Calculations on Fe3 Pt1 Sc2 in P6₃/mmc with r2SCAN meta-GGA yield a DOS at EF of 0.61 per eV per atom. Calculations on LaScGa in Pnma with r2SCAN meta-GGA yield a mean Bader effective charge QB of La of 1.03 e, a mean Bader effective charge QB of Sc of 1.26 e and a mean Bader effective charge QB of Ga of -2.29 e.